At the transition-state theory on RPBE//r2SCAN+rVV10 level, the etch step (*Ge)2Ge(OH)2 + H2O(g) → (*Ge)Ge(OH)3 + *GeH (H2O breaking the Ge-Ge back bond; once the site has reacted with 1 H2O) on slab of Ge(111) whose top-layer atoms are each capped with one H (cell area 1.25 nm²) (remark: r2SCAN+rVV10 missed its lab check on barriers) shows a base-10 logarithm of the reaction rate in s⁻¹ per unoccupied site, starting from the gaseous reactant at 1 Torr and 25 °C of -21.7, a base-10 logarithm of the reaction rate in s⁻¹ per unoccupied site, starting from the gaseous reactant at 1 Torr and 250 °C of -11.5, a base-10 logarithm of the reaction rate in s⁻¹ per unoccupied site, starting from the gaseous reactant at 1 Torr and 600 °C of -6.0 and a decadic logarithm of the barrier-crossing rate constant in s⁻¹ from the adsorbed state at 25 °C of -14.1.